{"formula": "2H β-gallium monoselenide", "case": "(0001)-plane biaxial strain: +2.4%, cell clamped out of plane", "xc": "PBE+D3(BJ)", "mh* (harmonic average over directions) [m_0]": 0.146, "strain energy [meV/atom]": 9.052, "half-trace of the in-plane stress tensor (compression negative) [GPa]": 2.518, "observed": "unstrained GaSe (hexagonal, P63/mmc): hole mass 0.8 m_e (in the basal plane)"}
{"formula": "FeSnF4", "sg": "Cmmm, orthorhombic", "xc": "GGA-PBEsol", "remark": "doubtful: the gap is so narrow that the bands may be inverted", "me* [m_0]": 0.68}
{"formula": "Rb2SnI6", "sg": "Fm-3m", "xc": "r²SCAN", "calculated density [g cm⁻³]": 4.359, "avg. NN distance rNN [Å]": 3.157, "lattice parameter a [Å]": 11.70, "mean first-shell distance at the I site [Å]": 2.877, "observed": "a = 11.6 Å (K2PtCl6 type)"}
{"formula": "InAlO3", "sg": "Cc, monoclinic", "case": "ε_[010] = -1.5%, uniaxial", "xc": "GGA-PBE", "calculated electronic band gap [eV]": 2.24}